Simulation summary

tetragonal CrMn2Ni (P4/mmm, #123), (110) surface, d_slab = 6.1 Å by optB88-vdW (remark: doubtful: it includes the strain energy of another functional's geometry) → surface energy 2.38 J/m2
orthorhombic CaPdIn2 (Cmcm, #63), (001) surface, d_slab = 11.6 Å by vdW-DF3-opt1 (remark: doubtful: it includes the strain energy of another functional's geometry) → surface energy 1.17 J/m2
rhombohedral Ga3AlP3Sb (R3m, #160), (11-20) surface, d_slab = 9.9 Å by r2SCAN+D4 (remark: doubtful: it includes the strain energy of another functional's geometry) → surface energy 0.81 J/m2
Pb3SSe2 (P21/m), (010) surface, 8.5 Å film by DFT (PBEsol) → surface energy 0.36 J/m2
SrPdP (P63/mmc), (11-20) surface, 6.1 Å film by r2SCAN+SOC (remark: doubtful: it includes the strain energy of another functional's geometry) → surface energy 1.13 J/m2
tetragonal ZrTi4 (I4/m, #87), (110) surface, d_slab = 13.9 Å by MS-B86bl (remark: doubtful: it includes the strain energy of another functional's geometry) → surface energy 1.96 J/m2
orthorhombic Ag2SnS2Se (Cmc21, #36), (100) surface, d_slab = 18.3 Å by HSE06 hybrid DFT → surface energy 0.12 J/m2
cubic YbB12 (Fm-3m, #225), (001) surface, d_slab = 7.5 Å by r2SCAN+SOC (remark: doubtful: it includes the strain energy of another functional's geometry) → surface energy 3.90 J/m2